Simulation summary

When the recoil ejection of HfF4 from the surface of reconstructed bare monoclinic HfO2(001) with O then replaced by 2 F at 11.4 per nm² (kick along the outward normal to the group HfF4 as a whole with ligands that it shared with its neighbours, which has 2 Hf-O, 1 Hf-F and 4 F-Hf bonds to the surface and whose Hf lies 1.22 Å below the highest atom, 1.06 nm² cell at 0 K, one trajectory after a recoil of 19.1 eV) is calculated with r2SCAN molecular dynamics (remark: may be off, as the trajectory didn't conserve energy well), the potential energy change at 134.59 fs is 10.31 eV, the potential energy change at 164.08 fs is 10.75 eV, the potential energy change at 195.78 fs is 11.34 eV, the potential energy change at 235.88 fs is 11.37 eV, the potential energy change at 275.18 fs is 12.47 eV and the potential energy change at 316.13 fs is 12.77 eV.

When one impact of a neutral 50 eV Ar atom on (100)-oriented Si slab with a 2×1 reconstruction and every dimer atom singly terminated by H (incident at 55° from the normal, on a line that passes 1.07 Å from H 1.4 Å above the top and 1.85 Å from Si at the top, slab at 0 K, depths below the host's highest atom, negative above it) is calculated with r2SCAN molecular dynamics (remark: one trajectory, not a mean), the potential energy change at 27.7 fs is 8.69 eV, the potential energy change at 32.4 fs is 12.47 eV, the potential energy change at 41 fs is 20.52 eV, the potential energy change at 53.2 fs is 11.26 eV, the potential energy change at 96.1 fs is 23.11 eV and the potential energy change at 134.6 fs is 28.86 eV.

When one impact of a neutral 25 eV He atom on a-Si3N4 with F and NH after structural rearrangement (incident along the normal, on a line that passes 1.77 Å from H 0.7 Å above the top and 1.30 Å from N at the top, slab at 0 K, depths below the host's highest atom, negative above it) is calculated with r2SCAN molecular dynamics (remark: one trajectory, not a mean; a learned potential made the glass), the potential energy change at 0.4 fs is 0.01 eV, the potential energy change at 2.2 fs is 0.06 eV, the potential energy change at 4.1 fs is 0.46 eV, the potential energy change at 6 fs is 2.16 eV, the potential energy change at 8.1 fs is 5.40 eV and the potential energy change at 10.3 fs is 9.68 eV.